r²SCAN+D3(BJ)-ATM predicts that Cd substituting for In (site 1 of 2) in Sc4In3N7 in C2/m (1 in 6) has an energy of substitution of 1.93 eV.